Calculated properties

At the r2SCAN+rVV10 level, the (001) facet of TcCd₈Hg₃Te₈Se₄ (space group Cm, #8) shows a specific surface energy of 0.42 J m⁻².